Computed values

DFT-r2SCAN run on Cu6GeWS8 (P63mc), (10-11) surface, ending in 2 S over Cu, from the bulk band edges finished: electron affinity = 4.8 eV
DFT-HSE06 run on α-Li2O (1 1 0) surface, outermost layer Li2O, subsurface Li2O, from the bulk band edges finished: electron affinity = -0.8 eV